{"compound": "hydroxylated α-Al2O3(1-102), with 4.1 terminal OH and 4.1 bridging OH per nm²", "system": "surface Al atom (bonded to 6 O; 1.7 Å below the adsorbate-free surface's top heavy atom) beside reacted HBr (split into Br (on Al) and H (on O)), coverage 0.82 per nm²", "method": "r2SCAN on r2SCAN+rVV10 geometries", "remark": "other products may be lower", "initial-state Bader charge of Al (no core hole) [e]": 2.51, "final-state partial charge on Al from Bader analysis, including the charge of the core hole [e]": 2.97}
{"compound": "rhombohedral LaAlO3", "space_group": "R-3c", "system": "Cu on Al's site, charge -2, atom: Al with 6 O at 1.80 to 1.93 Å, 3.9 Å from the defect", "method": "r2SCAN meta-GGA", "ground-state partial charge on aluminum from Bader analysis [e]": 2.52, "shift in the QTAIM atomic charge of Al from its value in the defect-free crystal [e]": 0.00}